Computed values

Calculations on HfPdLi₄O₆ [C2] with r²SCAN yield a DOS effective mass m_d* of the conduction band of 5.0 m_0, a N_c at 300 K of 2.8e+20 cm^-3, an energy separation to the next conduction band of 0.16 eV, an effective mass of holes of 3.7 m_0, a density of states effective mass of holes of 7.0 m_0 and an effective density of states at the valence band edge at 300 K of 4.7e+20 cm^-3.

Calculations on ScCe₃K₄S₈ [R3̄m] with r2SCAN+rVV10 yield a DOS effective mass m_d* of the conduction band of 0.59 m_0, a N_c at 300 K of 1.1e+19 cm^-3, a separation between the lowest conduction band and the next one of the same spin of 0.11 eV, an opposite-spin CB edge relative to the overall CB minimum of 0.04 eV, a density of states effective mass of holes of 17 m_0 and an effective density of states at the valence band edge at 300 K of 1.8e+21 cm^-3.

Calculations on Sc₃PdO₆ [R3̄] with r²SCAN yield a DOS effective mass m_d* of the conduction band of 18 m_0, a N_c at 300 K of 1.9e+21 cm^-3, a separation between the lowest conduction band and the next one of the same spin of 0.00 eV, an effective mass of holes of 22 m_0, a density of states effective mass of holes of 17 m_0 and an effective density of states at the valence band edge at 300 K of 1.7e+21 cm^-3.

With r2SCAN+U+rVV10, we obtain for VRbBr₃ [P3̄c1] a DOS effective mass m_d* of the conduction band of 16 m_0, a N_c at 300 K of 1.6e+21 cm^-3, a separation between the lowest conduction band and the next one of the same spin of 0.00 eV, an effective mass of holes of 8.2 m_0, a density of states effective mass of holes of 8.2 m_0 and an effective density of states at the valence band edge at 300 K of 5.9e+20 cm^-3.

With r²SCAN, we obtain for CsOH [Pnma] a DOS effective mass m_d* of the conduction band of 0.85 m_0, a N_c at 300 K of 2e+19 cm^-3, an energy separation to the next conduction band of 0.02 eV, an effective mass of holes of 4.1 m_0, a density of states effective mass of holes of 13 m_0 and an effective density of states at the valence band edge at 300 K of 1.2e+21 cm^-3.

With r²SCAN, we obtain for TiBi₃Ag₃S₈ [R3̄m] a DOS effective mass m_d* of the conduction band of 6.4 m_0, a N_c at 300 K of 4.1e+20 cm^-3, an energy separation to the next conduction band of 0.02 eV, an effective mass of holes of 0.26 m_0, a density of states effective mass of holes of 0.68 m_0 and an effective density of states at the valence band edge at 300 K of 1.4e+19 cm^-3.

With r2SCAN+U, we obtain for Na₂MnU₂(C₂O₄)₆·4H₂O [P1̄] a DOS effective mass m_d* of the conduction band of 13 m_0, a N_c at 300 K of 1.2e+21 cm^-3, a separation between the lowest conduction band and the next one of the same spin of 0.00 eV, an opposite-spin CB edge relative to the overall CB minimum of 0.82 eV, an effective mass of holes of 18 m_0 and a density of states effective mass of holes of 8.0 m_0.

With r2SCAN+U, we obtain for NH₄FeMo₂O₈ [Pnma] a DOS effective mass m_d* of the conduction band of 17 m_0, a N_c at 300 K of 1.8e+21 cm^-3, a separation between the lowest conduction band and the next one of the same spin of 0.00 eV, an effective mass of holes of 3.8 m_0, a density of states effective mass of holes of 7.1 m_0 and an effective density of states at the valence band edge at 300 K of 4.7e+20 cm^-3.

Calculations on Rb3Sc2F9 [R-3c] with r²SCAN yield a DOS effective mass m_d* of the conduction band of 11 m_0, a N_c at 300 K of 9.4e+20 cm^-3, an energy separation to the next conduction band of 0.04 eV, an effective mass of holes of 10 m_0, a density of states effective mass of holes of 9.3 m_0 and an effective density of states at the valence band edge at 300 K of 7.2e+20 cm^-3.

With r2SCAN+U, we obtain for V₂TiK₃O₈ [C2/m] a DOS effective mass m_d* of the conduction band of 1.6 m_0, a N_c at 300 K of 5.2e+19 cm^-3, a separation between the lowest conduction band and the next one of the same spin of 0.22 eV, an effective mass of holes of 6.0 m_0, a density of states effective mass of holes of 4.5 m_0 and an effective density of states at the valence band edge at 300 K of 2.4e+20 cm^-3.

Calculations on ZnLaSbO [P4/nmm] with r²SCAN yield a DOS effective mass m_d* of the conduction band of 0.31 m_0, a N_c at 300 K of 4.4e+18 cm^-3, an energy separation to the next conduction band of 1.23 eV, an effective mass of holes of 0.35 m_0, a density of states effective mass of holes of 1.7 m_0 and an effective density of states at the valence band edge at 300 K of 5.8e+19 cm^-3.

With r2SCAN+U, we obtain for VOHF [P2₁2₁2₁] a DOS effective mass m_d* of the conduction band of 0.51 m_0, a N_c at 300 K of 9.3e+18 cm^-3, a separation between the lowest conduction band and the next one of the same spin of 1.04 eV, an effective mass of holes of 44 m_0, a density of states effective mass of holes of 39 m_0 and an effective density of states at the valence band edge at 300 K of 6.1e+21 cm^-3.

Calculations on β-CuI [P3̄m1] with r2SCAN+rVV10 yield a DOS effective mass m_d* of the conduction band of 0.25 m_0, a N_c at 300 K of 3.1e+18 cm^-3, an energy separation to the next conduction band of 1.33 eV, an effective mass of holes of 2.2 m_0, a density of states effective mass of holes of 3.9 m_0 and an effective density of states at the valence band edge at 300 K of 1.9e+20 cm^-3. In experiments on CuI (γ, F-43m), the hole mass is 1.4 m_e.

Calculations on VCu₃Te₃S [R3m] with r²SCAN yield a DOS effective mass m_d* of the conduction band of 4.3 m_0, a N_c at 300 K of 2.3e+20 cm^-3, an energy separation to the next conduction band of 0.00 eV, an effective mass of holes of 0.44 m_0, a density of states effective mass of holes of 0.43 m_0 and an effective density of states at the valence band edge at 300 K of 7.2e+18 cm^-3.

With r²SCAN, we obtain for GaCsHP₃O₁₀ [P2/c] a DOS effective mass m_d* of the conduction band of 0.52 m_0, a N_c at 300 K of 9.3e+18 cm^-3, an energy separation to the next conduction band of 1.11 eV, an effective mass of holes of 3.3 m_0, a density of states effective mass of holes of 2.8 m_0 and an effective density of states at the valence band edge at 300 K of 1.1e+20 cm^-3.

Calculations on VPbCa₂Cl₈ [P2/m] with r2SCAN+U+rVV10 yield a DOS effective mass m_d* of the conduction band of 3.8 m_0, a N_c at 300 K of 1.8e+20 cm^-3, a separation between the lowest conduction band and the next one of the same spin of 0.00 eV, a density of states effective mass of holes of 20 m_0, an effective density of states at the valence band edge at 300 K of 2.2e+21 cm^-3 and an E(VB) − E(VB−1) in the spin channel of the valence-band maximum of 0.01 eV.